K5Ti6Te12 (space group Pm)
functional: r2SCAN+rVV10
formation energy: -1.01 eV per atom

La4 Ni1 Sb5 (space group Pmm2)
functional: r2SCAN+rVV10
formation energy: -1.24 eV per atom

KNiCoSe2 (space group C222)
functional: r2SCAN
formation energy: -0.63 eV per atom

Cu1 Mn1 P2 Zn1 (space group Cm)
functional: r2SCAN+rVV10
formation energy: -0.29 eV per atom

Ga2 Ge7 (space group R3̄m)
functional: PBEsol
formation energy: 0.02 eV per atom

Bi1 F7 Ru1 (space group Pnnm), spin-paired calculation
functional: r2SCAN+rVV10
formation energy: -2.18 eV per atom

F24 O32 Te15 (space group P1)
functional: HSE06
formation energy: -1.30 eV per atom

Ba1 Ni3 Se4 (space group P2₁/c)
functional: r2SCAN
formation energy: -0.75 eV per atom

Ba1 Ga5 Si3 (space group P4mm)
functional: r2SCAN
formation energy: -0.12 eV per atom

Fe3 Ge1 Sc1 Zr1 (space group P6₃mc)
functional: r2SCAN
formation energy: -0.39 eV per atom

Ag2 Hf1 O5 Si1 (space group P2₁/c)
functional: r2SCAN+rVV10
formation energy: -2.35 eV per atom

Ba1 Co1 In1 O4 (space group P1̄)
functional: r2SCAN+U
formation energy: -1.94 eV per atom

Y3ScO6 (space group R-3)
functional: r2SCAN
formation energy: -3.87 eV per atom

Ac1 Rh1 S3 (space group Pnma)
functional: r2SCAN+rVV10
formation energy: -1.59 eV per atom

SrSn2 (space group P-3m1)
functional: r2SCAN
formation energy: -0.59 eV per atom

TaCN3 (space group P2/m)
functional: r2SCAN+rVV10
formation energy: -0.53 eV per atom